{"compound": "CoNi6Ga", "space_group": "P4/mmm", "method": "r2SCAN", "Co–Ni nearest-neighbor distance [Å]": 2.46, "nearest-neighbour Ni–Ni distance [Å]": 2.46, "Ni–Ga nearest-neighbor distance [Å]": 2.48}
{"compound": "monoclinic Li₄CoCl₆", "space_group": "Cc", "method": "r²SCAN+U", "mean Bader basin volume V_Bader of Li [Å^3]": 3.9, "mean Bader basin volume V_Bader of Co [Å^3]": 12.6, "mean Bader basin volume V_Bader of Cl [Å^3]": 35.4}
{"compound": "CsAcNb2O7", "space_group": "P4/mmm", "method": "r2SCAN", "EFG tensor eigenvalue V_zz for Cs [×10²¹ V/m²]": 2.06, "cesium electric field gradient (EFG) asymmetry parameter": 0.00, "Cs quadrupolar coupling magnitude [MHz]": 0.171, "Cs NQR frequency ν_NQR (highest line) [MHz]": 0.037, "EFG tensor eigenvalue V_zz for Ac [×10²¹ V/m²]": 8.40, "actinium electric field gradient (EFG) asymmetry parameter": 0.00}
{"compound": "trigonal Ca₄Ag₃Au₂", "space_group": "P3̄m1", "method": "r2SCAN", "DOS(E_F) (with SOC) [per eV per atom]": 0.43}